Simulation summary

Crystal; Space group; Case; Method; Remark; Result
Ag1 In1 Te4 Zn2; Pm; -; r2SCAN+rVV10; -; total magnetic moment per atom 0.00 μB/atom
Si1 Te1 Y2; I4_1/amd; -; r2SCAN; -; average volume per atom 27.5 Å³ per atom
Fe1 O6 Sr1 Te1; C2; -; r2SCAN+U; -; bulk modulus K 99 GPa
BiNi2ScO6; R3; -; r2SCAN+U; -; total magnetic moment per atom 0.00 μB/atom
Be2 Cu1 Ga1 S4; I-42m; -; HSE06; -; minimum anti-site pair energy 0.23 eV
Ga1 P1 Zr4 (101); P4/mcc; -; r2SCAN+rVV10; -; surface energy σ 2.11 J/m²
C3 N2 Ti8 (20-1); C2/m; -; r2SCAN; -; non-dissociative H2O adsorption energy with the r2SCAN functional -0.95 eV
Er2 Ir3 Mn1; P6_3/mmc; -; r2SCAN; -; "r.m.s. velocity on the Fermi surface 1.72 10⁵ m/s; plasma frequency along the a axis 1.78 eV; plasma frequency along the b axis 1.78 eV; plasma frequency along the c axis 1.55 eV"
Ag1 In2 Li1 S4; I-4; -; HSE06; -; "computed minimum direct band gap 2.40 eV; computed band gap with SOC 2.39 eV"
Mn3CoSi4; R3; -; r2SCAN; -; average volume per atom 11.5 Å³ per atom
Li1 Rh3 Sc2; P4/mmm; -; r2SCAN; -; "calculated density 7.41 g/cm^3; ΔE vs. competing phases 29 meV atom⁻¹; cohesion energy 5.09 eV atom⁻¹; Fermi-level density of states 0.45 per eV per atom"
Bi1 La6 O12; R-3; -; r2SCAN; -; average volume per atom 16.6 Å³ per atom
Ge3 La1 Ni2; I4/mmm; dilute Ga impurity; r2SCAN; -; "solution energy of Ga -0.56 eV; enthalpy of solution of Ga at saturation -0.20 eV; ΔV per Ga atom 5.9 Å3; enthalpy of solution at saturation relative to that from the pure element 0.36 eV"
Ba1 Mn1 O6 Te1; P312; -; r2SCAN, for its lowest face; -; "surface energy 0.93 J/m²; ionisation energy (IE) for this crystal face 3.68 eV"
B19 WIr (100); Pmma; -; r2SCAN; -; surface energy σ 2.84 J/m²
Re2 Ta1 Ti1; Fm-3m; -; r2SCAN+rVV10; -; "calculated density 16.13 g/cm^3; cohesion energy 7.82 eV atom⁻¹; Fermi-level density of states 0.486 per eV per atom"
Li2 O7 Si3; Pbcm; -; r2SCAN; -; "shear modulus 46 GPa; Young's modulus of elasticity 115 GPa"
MgAl2O4 spinel; Fd-3m; -; r2SCAN+rVV10; -; "electron density-of-states effective mass 0.39 m_e; hole density-of-states effective mass 16.07 m_e; minimum CB to CB+1 separation ΔE_min around the CBM 2.76 eV; minimum directional electron effective mass 0.40 m_e; electron effective mass in the heaviest direction 0.40 m_e; energy of the lowest opposite-spin conduction state above the conduction band minimum 0.00 eV"
Ba3 S7 Ta2; I4/mmm; -; r2SCAN; -; enthalpy of formation -1.84 eV atom⁻¹
As2 Bi4 Se3; P-3m1; -; HSE06+D3; -; enthalpy of formation -0.20 eV atom⁻¹
Li3BaAg; P63/mmc; -; r2SCAN+rVV10; -; total magnetic moment per atom 0.00 μB/atom
ThCl2; P63/mmc; -; HSE06; -; computed band gap Eg 0.77 eV
Ba19 In9 N9; C2/m; neutral vacancy on the nitrogen sublattice, N-rich; r2SCAN; -; formation energy E_f 0.46 eV
Pb1 Rh1 Sr1; C2/m; neutral vacancy on the strontium sublattice; r2SCAN; -; change in net magnetic moment per vacancy 0.00 μB
ordered TiGe0.25Si1.75; I2_12_12_1; interstitial boron; r2SCAN; sensitive to the k-mesh; B binding energy (one added atom) -0.70 eV
Sc1 Sn1 Te3; P2_1/m; -; r2SCAN+rVV10; -; average volume per atom 31.7 Å³ per atom
Al1 As1 Ga2 Te3 (010); Cm; -; r2SCAN; -; surface energy σ 0.47 J/m²
Ba1 Cu1 Te3 Y1; Cmcm; -; r2SCAN+rVV10; -; computed band gap Eg 0.75 eV
ordered Sr1.25Ca0.75Si; Pm; -; r2SCAN; -; "shear modulus 23 GPa; Young's modulus of elasticity 57 GPa"
N2 W1 Y1; Pnma; -; r2SCAN+rVV10; -; average volume per atom 11.9 Å³ per atom
Al2 C3 Hf5; R-3m; dilute B impurity; r2SCAN; -; "solution energy of B on the C site -0.64 eV; solution energy of B on the C site at saturation 0.79 eV; volume change per B atom substituting for C 4.0 Å3"
Ba1 O6 Se2 Zn1; P2_1/c; -; r2SCAN+rVV10; -; enthalpy of formation -1.67 eV atom⁻¹